Simulation summary

Calculations on O_B in aluminum boride (AlB2) (P6/mmm, #191) (with 3.12% oxygen) with r2SCAN+rVV10 yield a N(E) within ~0.4 eV of E_F of 0.123 states/eV per atom.

With PBEsol, we obtain for BaAgSn intermetallic (P2_13, #198) a N(E) within ~0.4 eV of E_F of 0.572 states/eV per atom, a Voigt–Reuss–Hill shear modulus of 9.70 GPa, an E_Hill of 27.01 GPa, a C11 of 48.57 GPa, a C12 of 38.06 GPa and a C44 of 14.62 GPa.

Calculations on Na_Pd in FeSi-type PdAl (substitution level 1/16) with HISS yield a N(E) within ~0.4 eV of E_F of 0.198 states/eV per atom.

With PBEsol, we obtain for Ta3Mo2 (R-3m) a N(E) within ~0.4 eV of E_F of 0.757 states/eV per atom.

With r2SCAN, we obtain for Al_B in molybdenum iron boride (Mo2FeB2) (P4/mbm, #127) (substitution level 1/12) a N(E) within ~0.4 eV of E_F of 0.476 states/eV per atom, a spin polarization around the Fermi energy of 2.92 %, a total magnetization of the cell of 14.58 μB and a highest spin magnetic moment among all atomic sites of 2.305 μB.

Calculations on scandium zirconium aluminum carbide (Sc2ZrAlC) (P4/mmm, #123) with r2SCAN yield a N(E) within ~0.4 eV of E_F of 0.383 states/eV per atom.

Calculations on Cd_Mg in Ba2Mg3Zn intermetallic (R-3m, #166) (substitution level 1/12) with HSE06 yield a N(E) within ~0.4 eV of E_F of 0.801 states/eV per atom.

With optB88-vdW, we obtain for La6Sc3Pd2Ir10Sb9 (P2, #3) (large pair separation) a N(E) within ~0.4 eV of E_F of 0.645 states/eV per atom.

Calculations on 1T-NbSe2 with optB88-vdW yield a N(E) within ~0.4 eV of E_F of 0.563 states/eV per atom.

With r2SCAN-L, we obtain for MgTiZn6 intermetallic (P4/mmm, #123) a N(E) within ~0.4 eV of E_F of 0.542 states/eV per atom.

Calculations on Sc_Zr in C49 ZrSi2 (with 10% scandium) with r2SCAN yield a N(E) within ~0.4 eV of E_F of 0.212 states/eV per atom.

With r2SCAN+SOC, we obtain for Cd substituting for Mg (site 1 of 2) in Mg2La (P63/mmc) (1 in 24) a N(E) within ~0.4 eV of E_F of 0.960 states/eV per atom.